DFT results

[PBEsol on r2SCAN+rVV10 geometries] O-site vacancy at the (100)-plane 180° domain wall in Pca2₁ orthorhombic Hf0.5Zr0.5O2, with tetragonal displacements continuing across the wall and no slip of the polar layers, alternating cation planes normal to c, charge state 0, 3-fold coordinated oxygen site at (0.25, 0.75, 0.25) in reduced coordinates of the nonpolar parent, 51 Å² of wall per defect, wall motion keeping oxygen in its tetrahedral cation cage (remark: not checked against measurements; depends on the cell's width): barrier for the same area of wall without the defect = 0.294 eV